Simulation summary

Q: What does r2SCAN+rVV10 give for a gain peak (mostly the C-H stretch of CH bonded to C and Si) in the infrared difference spectrum (after less before, reacting groups only, field normal to the surface, 20 cm-1 line width) of the step C2H2(g) → C2H2* (at the two atoms of one dimer (bare Si and bare Si)) on Si(001)-(2×1) surface terminated with hydrogen except at the reaction site (slab model with a cell area of 2.4 nm²) (remark: not checked against measurements; the product may have lower forms)?
A: The ΔIIR gained per cell (equal-height single line) is 16 km/mol.

Q: What does r2SCAN+rVV10 give for a gain peak (mostly the bend of OH bonded to Si) in the infrared difference spectrum (after less before, reacting groups only, field normal to the surface, 20 cm-1 line width) of the step O-Ru(EtCp)* + N2H4 → O-Ru(NHNH2)* + EtCpH (earlier: Ru(EtCp)(dmpd) binds at O-H and loses dmpd as Hdmpd; dmpd = 2,4-dimethylpentadienyl) on α-cristobalite SiO2(101) surface with 4.9 single silanol groups per nm² (slab model with a cell area of 1.6 nm²) (remark: not checked against measurements; the product may have lower forms)?
A: The ΔIIR gained per cell (equal-height single line) is 15 km/mol.